According to MS1, Cu3SbTe4 (I-42m) has a density of electronic states g(E) within roughly 0.4 eV on either side of the Fermi level of 0.364 states/eV per atom.
At the DFT-LDA level, IMo4S2Se13Ta4 (Cm) shows a density of electronic states g(E) within roughly 0.4 eV on either side of the Fermi level of 0.456 states/eV per atom.
At the DFT (PBEsol) level, a neutral Al vacancy (next to 6 Al, 2 Au and 2 Pd) in PdAu2Al6 (C2/m) (45-atom cell) shows a density of electronic states g(E) within roughly 0.4 eV on either side of the Fermi level of 0.344 states/eV per atom.
According to r2SCAN+D3(BJ), La4Bi2AsTe (P2/m) has a density of electronic states g(E) within roughly 0.4 eV on either side of the Fermi level of 0.338 states/eV per atom.
At the vdW-DF-cx level, a neutral Ga monovacancy in Au2BaGaSi (P4/nmm) (30-atom supercell) shows a density of electronic states g(E) within roughly 0.4 eV on either side of the Fermi level of 0.529 states/eV per atom.
According to r2SCAN+SOC, Cd on the In site in In2Pt9Zn (P4/mmm) (sublattice concentration 1/4) has a density of electronic states g(E) within roughly 0.4 eV on either side of the Fermi level of 0.740 states/eV per atom.
According to r2SCAN meta-GGA, Sn on the In site (next to 3 Co and 3 Cu) in CoCuIn3 (P3m1) (sublattice concentration 1/18) has a density of electronic states g(E) within roughly 0.4 eV on either side of the Fermi level of 0.387 states/eV per atom.
According to DFT (PBEsol), Ru on the Al site (site 1 of 3) in ZrGa2-type Al2Ti (dopant: Ru, 6.25%) has a density of electronic states g(E) within roughly 0.4 eV on either side of the Fermi level of 0.574 states/eV per atom.
According to SCAN+rVV10, Ga substituting for Al (next to 3 Mg and 6 Y) in MgYAl (P31m) (1 in 9) has a density of electronic states g(E) within roughly 0.4 eV on either side of the Fermi level of 0.329 states/eV per atom.
At the DFT (PBEsol) level, a neutral Ni monovacancy (next to 4 Mn and 8 Ni) in FeMnNi6 (P4/mmm) (32-atom supercell) shows a density of electronic states g(E) within roughly 0.4 eV on either side of the Fermi level of 0.900 states/eV per atom, a spin polarization around the Fermi energy of -15.01 %, a total spin magnetic moment of the cell of 38.65 μ_B and a highest spin moment of any atom of 3.322 μ_B.
At the DFT (PBEsol) level, Ga on the Si site in FeRuSi2Y2 (P-4m2) (sublattice concentration 1/8) shows a density of electronic states g(E) within roughly 0.4 eV on either side of the Fermi level of 0.864 states/eV per atom.
According to DFT (PBEsol), a neutral Cr antisite on the Mo site in CrMo2NPt (P4/mmm) (30-atom supercell) has a density of electronic states g(E) within roughly 0.4 eV on either side of the Fermi level of 0.989 states/eV per atom, a spin polarization around the Fermi energy of 0.33 %, a total spin magnetic moment of the cell of 3.918 μ_B and a highest spin moment of any atom of 1.324 μ_B.
At the DFT (PBEsol) level, Ga5LaRh (P4/mmm) shows a density of electronic states g(E) within roughly 0.4 eV on either side of the Fermi level of 0.348 states/eV per atom.
At the HSE06 hybrid DFT level, Tl substituting for Sn in La5Sn2O12 (C2/m) (1 in 4) shows a density of electronic states g(E) within roughly 0.4 eV on either side of the Fermi level of 0.721 states/eV per atom.
According to HSE06 hybrid DFT, Sn on the Bi site in Bi2Hf3ZnZr3 (P31m) (sublattice concentration 1/12) has a density of electronic states g(E) within roughly 0.4 eV on either side of the Fermi level of 0.441 states/eV per atom.
According to DFT (PBEsol), a neutral Y-on-In antisite in Y3InN2 (P63/mmc) (36-atom cell) has a density of electronic states g(E) within roughly 0.4 eV on either side of the Fermi level of 0.500 states/eV per atom.
At the HSE06 hybrid DFT level, Co2FeNi5 (Cmmm) shows a density of electronic states g(E) within roughly 0.4 eV on either side of the Fermi level of 0.306 states/eV per atom, a spin polarization around the Fermi energy of -27.31 %, a highest spin moment of any atom of 3.346 μ_B and a formation energy referenced to the Cmmm phases of Co3Ni5 and Fe3Ni5 of -7.213 meV/atom.
At the DFT (PBEsol) level, O on the F site in FPb3Sr5 (Fmmm) (sublattice concentration 1/4) shows a density of electronic states g(E) within roughly 0.4 eV on either side of the Fermi level of 0.612 states/eV per atom.
According to r2SCAN meta-GGA, Pd on the Pt site in Al2BaPt2 (I4/mmm) (dopant: Pd, 10%) has a density of electronic states g(E) within roughly 0.4 eV on either side of the Fermi level of 0.438 states/eV per atom.
At the r2SCAN+rVV10 level, a neutral Mn antisite on the Al site in AlMnSc (Imma) (36-atom supercell) shows a density of electronic states g(E) within roughly 0.4 eV on either side of the Fermi level of 0.943 states/eV per atom, a spin polarization around the Fermi energy of -41.15 %, a total spin magnetic moment of the cell of 32.69 μ_B and a highest spin moment of any atom of 3.131 μ_B.
At the DFT (PBEsol) level, NiSn3Sr (I4mm) shows a density of electronic states g(E) within roughly 0.4 eV on either side of the Fermi level of 0.352 states/eV per atom.
According to optB86b-vdW, a neutral Si monovacancy (next to 1 C) in CSi3Sn (C2/m) (30-atom supercell) has a density of electronic states g(E) within roughly 0.4 eV on either side of the Fermi level of 0.291 states/eV per atom.
According to r2SCAN+SOC, Ti on the Al site (site 2 of 2) in D022 vanadium trialuminide (I4/mmm) (sublattice concentration 1/27) has a density of electronic states g(E) within roughly 0.4 eV on either side of the Fermi level of 0.289 states/eV per atom.
According to BEEF-vdW, Al substituting for Zn in PtAu2Zn (P4mm) (12.5% Al) has a density of electronic states g(E) within roughly 0.4 eV on either side of the Fermi level of 0.320 states/eV per atom.
According to r2SCAN meta-GGA, Co3Mo4 (P6/mmm) has a density of electronic states g(E) within roughly 0.4 eV on either side of the Fermi level of 1.028 states/eV per atom.
According to OFR2, N3TaW2 (P3m1) has a density of electronic states g(E) within roughly 0.4 eV on either side of the Fermi level of 0.620 states/eV per atom.
At the DFT-LDA level, a neutral Ag monovacancy (site 2 of 4) in Ag9Ga2Sn (P4/mmm) (24-atom supercell) (remark: doubtful) shows a density of electronic states g(E) within roughly 0.4 eV on either side of the Fermi level of 0.353 states/eV per atom.
According to HSE06 hybrid DFT, Fe7MnNi2Pd6 (C2) has a density of electronic states g(E) within roughly 0.4 eV on either side of the Fermi level of 0.336 states/eV per atom, a spin polarization around the Fermi energy of -36.86 % and a highest spin moment of any atom of 4.078 μ_B.
According to DFT (PBEsol), neutral H at an interstitial site in Hf3NiSb2Zr3 (P31m) (27-atom supercell) has a density of electronic states g(E) within roughly 0.4 eV on either side of the Fermi level of 0.665 states/eV per atom.
According to BEEF-vdW, Pt substituting for V in MgV2O4 (I41/amd) (1 in 8) has a density of electronic states g(E) within roughly 0.4 eV on either side of the Fermi level of 0.505 states/eV per atom, a spin polarization around the Fermi energy of 1.94 %, a total spin magnetic moment of the cell of 2.47 μ_B and a highest spin moment of any atom of 1.816 μ_B.
According to DFT-LDA, neutral H at an interstitial site in Mn2S6Ta (C2/m) (27-atom supercell) has a density of electronic states g(E) within roughly 0.4 eV on either side of the Fermi level of 0.419 states/eV per atom, a spin polarization around the Fermi energy of -63.50 %, a total spin magnetic moment of the cell of 14.36 μ_B and a highest spin moment of any atom of 2.577 μ_B.
At the r2SCAN meta-GGA level, C on the N site (site 3 of 6) in CrN6TiZr4 (P3m1) (sublattice concentration 1/24) shows a density of electronic states g(E) within roughly 0.4 eV on either side of the Fermi level of 0.299 states/eV per atom, a spin polarization around the Fermi energy of -10.82 %, a total spin magnetic moment of the cell of 8.824 μ_B and a highest spin moment of any atom of 2.372 μ_B.